Simulation summary

β-Ga2O3 (010) surface without adsorbates, C atom (bonded to 3 H and Si; one of 3 alike) of intact adsorbed SiMe3(NMe2), adsorption density 0.73 nm⁻²
functional: r2SCAN+rVV10
remark: the surface is metastable, as it has a lower form
length of the C–H bond: 1.09 angstrom
length of the C–Si bond: 1.86 angstrom
z coordinate relative to the highest non-hydrogen atom of the slab without adsorbate: 2.3 angstrom

Al2O3 (amorphous, 7.2 surface OH per nm²), C atom (bonded to H, 2 C and Mg; one of 2 alike) of adsorbed MgCp2 (with a ligand detached from its metal), adsorption density 0.90 nm⁻²
functional: r2SCAN+rVV10
remark: one small patch, and a learned potential made the glass; the surface is metastable, as it has a lower form; partly dissociated, with a bond stretched by over 18%; a bond of the surface opens
length of the C–H bond: 1.08 angstrom
shortest C–C bond: 1.41 angstrom
length of the longest carbon–carbon bond: 1.44 angstrom
length of the C–Mg bond: 2.47 angstrom
z coordinate relative to the highest non-hydrogen atom of the slab without adsorbate: 0.3 angstrom

hydroxylated monoclinic HfO2(-111), with 2.3 terminal OH, 2.3 bridging OH and 2.3 H2O per nm², C atom (bonded to 3 H and C; one of 2 alike) of intact adsorbed iPrOH, coverage 0.76 per nm²
functional: r2SCAN+rVV10
length of the C–H bond: 1.09 angstrom
C–C bond length: 1.51 angstrom
z coordinate relative to the highest non-hydrogen atom of the slab without adsorbate: 2.0 angstrom

SiO2 (amorphous, 4.1 surface OH per nm²), C atom (in C2H8NSi; bonded to 3 H and C) of the adsorbed product of the step O-SiH2(NEt2)* → O-SiH2(NHEt)* + CH2=CH2 (earlier: SiH2(NEt2)2 binds at O-H and loses NEt2 as HNEt2), adsorption density 0.69 nm⁻²
functional: r2SCAN+rVV10
remark: one small patch, and a learned potential made the glass; the surface is metastable, as it has a lower form; the product may have lower forms
length of the C–H bond: 1.09 angstrom
C–C bond length: 1.52 angstrom
z coordinate relative to the highest non-hydrogen atom of the slab without adsorbate: -0.7 angstrom

adsorbate-free Cu (100) facet, C atom (bonded to 3 H and C) of intact adsorbed EtSH, adsorption density 0.99 nm⁻²
functional: r2SCAN+rVV10
length of the C–H bond: 1.09 angstrom
C–C bond length: 1.51 angstrom
z coordinate relative to the highest non-hydrogen atom of the slab without adsorbate: 3.7 angstrom

anatase TiO2(001) hydroxylated to 4.7 terminal OH groups/nm², C atom (bonded to 3 H and C; one of 3 alike) of intact adsorbed NEt3, adsorption density 0.78 nm⁻²
functional: r2SCAN+rVV10
remark: the real surface's full reconstruction is left out; at best metastable, as a reacted form is lower
length of the C–H bond: 1.09 angstrom
C–C bond length: 1.52 angstrom
z coordinate relative to the highest non-hydrogen atom of the slab without adsorbate: 1.4 angstrom

β-Si3N4 (0001) surface without adsorbates, C atom (bonded to H and 2 C; C-C 1.36 to 1.45 Å; 3.0 Å above the adsorbate-free surface's top heavy atom; one of 2 alike) of adsorbed MgCp2 (with a ligand detached from its metal), adsorption density 0.67 nm⁻²
functional: r2SCAN+rVV10
remark: the surface is metastable, as it has a lower form; partly dissociated, with a bond stretched by over 18%; at best metastable, as a reacted form is lower
length of the C–H bond: 1.08 angstrom

bare AlN (10-10) substrate, C atom (in C2H5; bonded to 2 H and C, and to Al of the surface) of the adsorbed product of the step ZnEt2 → ZnEt* + Et*, adsorption density 1.08 nm⁻²
functional: r2SCAN+rVV10
remark: the product may have lower forms
length of the C–H bond: 1.10 angstrom
C–C bond length: 1.54 angstrom
d(C–Al_surf): 2.01 angstrom
z coordinate relative to the highest non-hydrogen atom of the slab without adsorbate: 2.1 angstrom

bare silicon (111) in the adatom and rest-atom (2×2) reconstruction, C atom (in CH3; bonded to 3 H, and to Si of the surface) of reacted GaMe3 (split into C2H6Ga (on Si) and CH3 (on Si)), adsorption density 0.65 nm⁻²
functional: r2SCAN+rVV10
remark: the real surface's full reconstruction is left out; other products may be lower
length of the C–H bond: 1.09 angstrom
d(C–Si_surf): 1.88 angstrom
z coordinate relative to the highest non-hydrogen atom of the slab without adsorbate: 2.1 angstrom

adsorbate-free Mo (110) facet, C atom (bonded to 3 H and N; one of 3 alike) of intact adsorbed AlH3(NMe3), adsorption density 0.89 nm⁻²
functional: r2SCAN+rVV10
remark: at best metastable, as a reacted form is lower
length of the C–H bond: 1.09 angstrom
length of the C–N bond: 1.48 angstrom
z coordinate relative to the highest non-hydrogen atom of the slab without adsorbate: 4.5 angstrom

zinc-blende ZnS(110) with one H2S per outermost Zn, two thirds intact and one third as SH + H, C atom (in C2H8N, which has no bond to the surface; bonded to 3 H and N; one of 2 alike) of reacted HNMe2 (turned into C2H8N (with H from the slab, with no bond to the surface)), adsorption density 0.82 nm⁻²
functional: r2SCAN+rVV10
remark: the surface is metastable, as it has a lower form; other products may be lower
length of the C–H bond: 1.09 angstrom
length of the C–N bond: 1.48 angstrom
z coordinate relative to the highest non-hydrogen atom of the slab without adsorbate: 1.7 angstrom